DFT results

According to PBE0, orthorhombic TiSi2O6 (space group #21) has a computed direct band gap of 6.869 eV.
At the PBE0 level, Al4SbAs3 (space group P3m1) (on the lattice of Ga4SbAs3) shows a computed bandgap of 2.07 eV.
At the r2SCAN meta-GGA level, monoclinic ordered GeS0.5Te0.5 (space group #8) (-1% biaxial strain in the (001) plane) shows a hole effective mass m_h* harmonically averaged over directions of 0.344 m_e, a strain energy of 0.965 meV atom⁻¹ and a mean in-plane stress (negative in compression) of -0.572 GPa.
At the rVV10 level, rock-salt SnTe (remark: doubtful: the cell's symmetry or starting geometry may have kept it from a lower structure) shows an average nearest-neighbor distance of 3.232 Å, a lattice constant a of 6.465 Å and an average Sn-site bond length (3 nearest neighbors) of 3.232 Å. Measurements on it find a = 6.328 Å.
At the SevenNet-l3i5 (machine-learned potential) level, tetragonal FeMnCdPb (space group #99) (remark: without LO-TO splitting) shows a highest optical phonon frequency at Γ of 165 cm^-1.
At the AM05 level, orthorhombic Sb2V2P3Cl3 (space group #25) (at 2 GPa) shows a net magnetization of 0.35 μB per atom.
According to PET-OMat-S (machine-learned potential), monoclinic AuInSn3 (space group #9) has a mean atomic volume of 26.1 Å³/atom.
At the DFT-LDA level, VSe2 (space group P-3m1) (remark: not the ground state) shows a density of states within about 0.2 eV of the Fermi energy of 0.745 states/eV per atom, a mean magnitude of the group velocity on the Fermi surface of 3.293 10⁵ m/s and a maximum atom-resolved spin moment of 0.002 Bohr magnetons.
At the RPBE level, cubic CaCl2 (space group #225) shows a computed bandgap of 5.32 eV. When CaCl2 (Pnnm) is measured, the band gap is 10.5 eV (single crystal, XPS and quantum yield).
According to DFT (PBE), PdSi (space group P213) (on the lattice of CoSi) has an average nearest-neighbor distance of 2.359 Å and an average Pd-site bond length (13 nearest neighbors) of 2.541 Å.
According to DFT-LDA, monoclinic ordered In0.25Ga0.25Al0.5P (space group #8) (remark: doubtful: it includes the strain energy of another functional's geometry) has a formation enthalpy of -0.44 eV atom⁻¹.
According to PBE+D3(BJ), tetragonal CdSnO2 (space group #99) has a mean atomic volume of 17.0 Å³/atom.
At the PET-OMAD-S (machine-learned potential) level, trigonal GaBN2 (space group #156) (remark: without LO-TO splitting) shows a highest optical phonon frequency at Γ of 1026 cm^-1.
According to MACE-MPA-0 (machine-learned potential), orthorhombic Ti4CN3 (space group #65) (+3.6% uniaxial strain along [001]) has a strain energy of 16.88 meV atom⁻¹ and a σ (uniaxial, tension positive) of 15.26 GPa.
At the DFT (PBEsol) level, rhombohedral VGe2Sb (space group #160) (-0.8% biaxial strain in the (0001) plane) shows a mean atomic volume of 19.0 Å³/atom.
At the DFT (PBE) level, orthorhombic HfTa3NbC5 (space group #44) (+1.5% biaxial strain in the (001) plane) shows a computed bandgap of 0.00 eV.